H2SO5-induced oxidation in water of the Ge–Si linkage in a GeH(SiH3)(OH)–SiH3 cluster representing SiGe, concerted oxidation pathway, 3 extra explicit waters, 1 mol L⁻¹ pre-associated etchant / ωB97M-V/SMD//B3LYP-D4 (remark: this method missed its lab check) / Gibbs energy of the reactant complex relative to the separated reactants (25 °C): 7.4 kJ/mol / Gibbs energy of the transition state relative to the separated reactants (Ge-O forms, Si-O forms, Ge-Si breaks, O-O breaks and 3 H transfers, 25 °C): 80.7 kJ/mol / Gibbs energy of the product complex relative to the separated reactants (25 °C): -447.5 kJ/mol
Ni2Al3 [P-3m1, #164], interstitial boron, lowest-energy site, α-rhombohedral B reference / r2SCAN+rVV10 on rescaled r2SCAN geometries (remark: not checked against measurements; the lowest interstitial has a host atom off its site, which may take a high barrier to reach; in the undisturbed crystal it would dissolve less, bind to vacancies more strongly and perhaps move faster) / solution energy (without zero-point energy): 1.65 eV